Simulation summary

We ran DFT-PBEsol on a cluster of 3 niobium atoms on the otherwise adsorbate-free (110) face of rutile TiO2 (putative global minimum, unreacted with the surface) (remark: the same calculation in r2SCAN+rVV10 missed its lab check; rests on an intact structure that is metastable against reacting with the surface; the program warned about an electronic state; depends on the slab's thickness) and found that its Eb = (E_slab + n E_atom − E_cluster/slab)/n is 5.99 eV.
When Pt_6/β-Si3N4(10-10), NH2 density 4.5 nm⁻², NH density 4.5 nm⁻² (putative global minimum, unreacted with the surface) is calculated with DFT-PBEsol (remark: the same calculation in r2SCAN+rVV10 missed its lab check; a lower flat form between the capping groups may have been missed; rests on an intact structure that is metastable against reacting with the surface; the program warned about an electronic state; the flat form isn't level), the Eb = (E_slab + n E_atom − E_cluster/slab)/n is 4.66 eV.
We ran DFT-PBEsol on Nb_5 on α-cristobalite SiO2(101) with 4.9 F/nm² (putative global minimum, unreacted with the surface) (remark: the same calculation in r2SCAN+rVV10 missed its lab check; rests on an intact structure that is metastable against reacting with the surface; the program warned about an electronic state) and found that its Eb = (E_slab + n E_atom − E_cluster/slab)/n is 4.79 eV.
We ran DFT-PBEsol on a 2-atom Nb cluster on Pt(111) (lowest form found, unreacted with the surface) (remark: the same calculation in r2SCAN+rVV10 missed its lab check; the program warned about an electronic state) and found that its Eb = (E_slab + n E_atom − E_cluster/slab)/n is 7.23 eV.
When Mn_4 on TiN(111):F, with F in all sites of the next N layer (putative global minimum, unreacted with the surface) is calculated with RPBE (remark: the same calculation in r2SCAN+rVV10 missed its lab check; rests on an intact structure that is metastable against reacting with the surface; a cluster changed between flat and heaped in this method; an idealized termination), the Eb = (E_slab + n E_atom − E_cluster/slab)/n is 1.06 eV and the E_2 + E_2 − EN (adsorbed clusters, N the total number of atoms) is 2.31 eV.
We ran rev-vdW-DF2 on Nb_6 cluster on the hydroxylated (-111) surface of monoclinic HfO2 with 2.3 nm⁻² terminal OH and 2.3 nm⁻² bridging OH (putative global minimum, unreacted with the surface) (remark: the same calculation in r2SCAN+rVV10 missed its lab check; rests on an intact structure that is metastable against reacting with the surface; the program warned about an electronic state) and found that its Eb = (E_slab + n E_atom − E_cluster/slab)/n is 5.29 eV.